B4 MgO(112̄0) slab, t_film = 9.9 Å / HSE06@PBE / E_vac − E_VBM 7.00 eV; vs experiment: MgO (Fm-3m): ionisation energy = 6.7 eV (MIES)